Calculated properties

Co3Si4 (C2/m) | r2SCAN | ΔH<sub>f</sub> -0.21 eV per atom